Computed values

NbRhGe (F-43m, no. 216) | r2SCAN shifted to the HSE06 gap | zero-frequency electronic refractive index: 4.30 | ion-clamped dielectric constant: 18.5 | n at 589 nm: 5.60 | direct absorption onset at α = 1 μm⁻¹: 1.71 eV | calculated offset of the absorption onset above the band gap: 0.37 eV | direct absorption onset at α = 10 μm⁻¹: 2.09 eV
Li3Y2PuSe6 (C2/m, no. 12) | r2SCAN shifted to the HSE06 gap | zero-frequency electronic refractive index: 2.36 | ion-clamped dielectric constant: 5.57 | n at 589 nm: 2.48 | long-wavelength refractive-index anisotropy: 0.126 | birefringence at 589 nm: 0.165 | direct absorption onset at α = 1 μm⁻¹: 2.68 eV